Simulation summary

C (Fd-3m), Y on C's site, neutral, 1 unpaired electron, 1e20 defects/cm³ | HSE06 (partly with r2SCAN force constants) + T-matrix and Boltzmann transport (remark: the same calculation in r2SCAN missed its lab check; leaves out scattering by the defect's spin or reorientation; from a small supercell, whose images affect the defect strongly; rough, as an atom is too loosely held to be harmonic) | reduction in lattice thermal conductivity at 300 K: 85 % | additional thermal resistivity at 300 K: 2.1 m K/kW
zincblende Ge₀.₅Si₀.₅ (F-43m, cubic), Bi_Si, ordered model, charge +1, no free-carrier scattering, 1e20 defects/cm³ | HSE06 (partly with r2SCAN force constants) + T-matrix and Boltzmann transport (remark: the same calculation in r2SCAN missed its lab check on dopants that give free carriers; from a small supercell, whose images affect the defect strongly; the real, disordered material conducts heat much less well) | reduction in lattice thermal conductivity at 300 K: 69 % | additional thermal resistivity at 300 K: 17 m K/kW
2H-aluminum nitride, C_Al, neutral, 1 unpaired electron, C relaxed off the site, 1e20 defects/cm³, averaged over directions | HSE06 (partly with r2SCAN force constants) + T-matrix and Boltzmann transport (remark: the same calculation in r2SCAN missed its lab check; leaves out scattering by the defect's spin or reorientation) | reduction in lattice thermal conductivity at 300 K: 43 % | additional thermal resistivity at 300 K: 2.2 m K/kW
cubic gallium arsenide, Si_Ga, charge +1, no free-carrier scattering, 1e20 defects/cm³ | r2SCAN + T-matrix and Boltzmann transport (remark: this method missed its lab check on dopants that give free carriers; the defect's scattering is probably a little low) | reduction in lattice thermal conductivity at 300 K: 18 % | additional thermal resistivity at 300 K: 5.3 m K/kW
diamond-cubic Ge (Fd-3m), interstitial C, charge +1, 1 unpaired electron, no free-carrier scattering, 1e20 defects/cm³ | PBEsol (partly with r2SCAN force constants) + T-matrix and Boltzmann transport (remark: the same calculation in r2SCAN missed its lab check on dopants that give free carriers; leaves out scattering by the defect's spin or reorientation; rough, as its electronic state depends on the k-points; the host's gap nearly or wholly closes in this functional; the force constants are rough; sensitive to a small gap between the defect's levels) | reduction in lattice thermal conductivity at 300 K: 45 % | additional thermal resistivity at 300 K: 17 m K/kW
4H-SiC (P63mc), Ca on Si's site, 4H polytype, quasi-cubic (k) Si site, charge +1, 3 unpaired electrons, no free-carrier scattering, 1e20 defects/cm³, averaged over directions | HSE06 (partly with r2SCAN force constants) + T-matrix and Boltzmann transport (remark: the same calculation in r2SCAN missed its lab check on dopants that give free carriers; the defect's scattering is probably a little low; leaves out scattering by the defect's spin or reorientation; from a small supercell, whose images affect the defect strongly) | reduction in lattice thermal conductivity at 300 K: 66 % | additional thermal resistivity at 300 K: 4.1 m K/kW
periclase (magnesium oxide), N_O, charge -1, no free-carrier scattering, 1e20 defects/cm³ | PBEsol (partly with r2SCAN force constants) + T-matrix and Boltzmann transport (remark: the same calculation in r2SCAN missed its lab check on dopants that give free carriers; the defect's scattering is probably a little low) | reduction in lattice thermal conductivity at 300 K: 5.6 % | additional thermal resistivity at 300 K: 1.1 m K/kW
B4 zinc oxide, Hᵢ, charge +1, no free-carrier scattering, 1e20 defects/cm³, averaged over directions | r2SCAN + T-matrix and Boltzmann transport (remark: this method missed its lab check on dopants that give free carriers; the defect's scattering is probably a little low; rough, as an atom is too loosely held to be harmonic) | reduction in lattice thermal conductivity at 300 K: 41 % | additional thermal resistivity at 300 K: 15 m K/kW
zincblende boron arsenide, Mo_B, charge -1, no free-carrier scattering, 1e20 defects/cm³ | HSE06 (partly with r2SCAN force constants) + T-matrix and Boltzmann transport (remark: the same calculation in r2SCAN missed its lab check on dopants that give free carriers; from a small supercell, whose images affect the defect strongly) | reduction in lattice thermal conductivity at 300 K: 92 % | additional thermal resistivity at 300 K: 6.9 m K/kW
β-Ga2O3 (C2/m), C on Ga's site, tetrahedral Ga site, charge +1, C relaxed off the site, no free-carrier scattering, 1e20 defects/cm³, averaged over directions | HSE06 (partly with r2SCAN force constants) + T-matrix and Boltzmann transport (remark: the same calculation in r2SCAN missed its lab check on dopants that give free carriers; the defect's scattering is probably a little low; probably a little high, from the phonon mesh) | reduction in lattice thermal conductivity at 300 K: 19 % | additional thermal resistivity at 300 K: 15 m K/kW
hexagonal gallium nitride, Se_N, charge +1, no free-carrier scattering, 1e20 defects/cm³, averaged over directions | PBEsol (partly with r2SCAN force constants) + T-matrix and Boltzmann transport (remark: the same calculation in r2SCAN missed its lab check on dopants that give free carriers; the defect's scattering is probably a little low) | reduction in lattice thermal conductivity at 300 K: 49 % | additional thermal resistivity at 300 K: 4.2 m K/kW
ZnInGaO₄ (indium gallium zinc oxide) (R3m, rhombohedral), Pt_Zn, ordered model, charge +2, 2 unpaired electrons, no free-carrier scattering, 1e20 defects/cm³, averaged over directions | HSE06 (partly with r2SCAN force constants) + T-matrix and Boltzmann transport (remark: the same calculation in r2SCAN missed its lab check on dopants that give free carriers; the defect's scattering is probably a little low; leaves out scattering by the defect's spin or reorientation; the real, disordered material conducts heat much less well; probably a little high, from the phonon mesh) | reduction in lattice thermal conductivity at 300 K: 39 % | additional thermal resistivity at 300 K: 25 m K/kW
zincblende indium arsenide, Sb_In, charge +2, no free-carrier scattering, 1e20 defects/cm³ | PBEsol (partly with r2SCAN force constants) + T-matrix and Boltzmann transport (remark: the same calculation in r2SCAN missed its lab check on dopants that give free carriers; the defect's scattering is probably a little low; the host's gap nearly or wholly closes in this functional) | reduction in lattice thermal conductivity at 300 K: 21 % | additional thermal resistivity at 300 K: 13 m K/kW
BN (F-43m), Fe on B's site, charge +1, no free-carrier scattering, 1e20 defects/cm³ | HSE06 (partly with r2SCAN force constants) + T-matrix and Boltzmann transport (remark: the same calculation in r2SCAN missed its lab check on dopants that give free carriers; the defect's scattering is probably a little low; from a small supercell, whose images affect the defect strongly) | reduction in lattice thermal conductivity at 300 K: 56 % | additional thermal resistivity at 300 K: 1.4 m K/kW
α-Al2O3 (R-3c), Ga on Al's site, charge -2, Ga relaxed off the site, no free-carrier scattering, 1e20 defects/cm³, averaged over directions | PBEsol (partly with r2SCAN force constants) + T-matrix and Boltzmann transport (remark: the same calculation in r2SCAN missed its lab check on dopants that give free carriers; the defect's scattering is probably a little low; may not be converged in the phonon mesh) | reduction in lattice thermal conductivity at 300 K: 31 % | additional thermal resistivity at 300 K: 13 m K/kW
diamond cubic silicon, Cr_Si, neutral, 2 unpaired electrons, 1e20 defects/cm³ | r2SCAN + T-matrix and Boltzmann transport (remark: this method missed its lab check; leaves out scattering by the defect's spin or reorientation) | reduction in lattice thermal conductivity at 300 K: 49 % | additional thermal resistivity at 300 K: 5.7 m K/kW
beta-silicon nitride, Znᵢ, charge +2, no free-carrier scattering, 1e20 defects/cm³, averaged over directions | r2SCAN + T-matrix and Boltzmann transport (remark: this method missed its lab check on dopants that give free carriers; the defect's scattering is probably a little low; this method makes the pure crystal's conductivity far too high; a defect's relative effect may be much too large; rough, as an atom is too loosely held to be harmonic) | reduction in lattice thermal conductivity at 300 K: 36 %
monoclinic ZrO2 (P21/c), Sb on Zr's site, charge +1, no free-carrier scattering, 1e20 defects/cm³, averaged over directions | HSE06 (partly with r2SCAN force constants) + T-matrix and Boltzmann transport (remark: the same calculation in r2SCAN missed its lab check on dopants that give free carriers; the defect's scattering is probably a little low; the host's anharmonic force constants fit less well than usual) | reduction in lattice thermal conductivity at 300 K: 17 % | additional thermal resistivity at 300 K: 19 m K/kW
zinc-blende AlAs (F-43m), P on Al's site, neutral, 1e20 defects/cm³ | HSE06 (partly with r2SCAN force constants) + T-matrix and Boltzmann transport (remark: the same calculation in r2SCAN missed its lab check; from a small supercell, whose images affect the defect strongly; the force constants are rough) | reduction in lattice thermal conductivity at 300 K: 75 % | additional thermal resistivity at 300 K: 30 m K/kW
monoclinic hafnium oxide (P2₁/c, monoclinic), Fe_Hf, charge -1, 5 unpaired electrons, no free-carrier scattering, 1e20 defects/cm³, averaged over directions | PBEsol (partly with r2SCAN force constants) + T-matrix and Boltzmann transport (remark: the same calculation in r2SCAN missed its lab check on dopants that give free carriers; the defect's scattering is probably a little low; leaves out scattering by the defect's spin or reorientation; the host's anharmonic force constants fit less well than usual) | reduction in lattice thermal conductivity at 300 K: 11 % | additional thermal resistivity at 300 K: 9.6 m K/kW
argutite (germanium dioxide), Ga_Ge, charge -1, no free-carrier scattering, 1e20 defects/cm³, averaged over directions | HSE06 (partly with r2SCAN force constants) + T-matrix and Boltzmann transport (remark: the same calculation in r2SCAN missed its lab check on dopants that give free carriers; the defect's scattering is probably a little low) | reduction in lattice thermal conductivity at 300 K: 3.9 % | additional thermal resistivity at 300 K: 0.78 m K/kW
zincblende indium phosphide, N_P, neutral, 1e20 defects/cm³ | r2SCAN + T-matrix and Boltzmann transport (remark: this method missed its lab check) | reduction in lattice thermal conductivity at 300 K: 36 % | additional thermal resistivity at 300 K: 8.6 m K/kW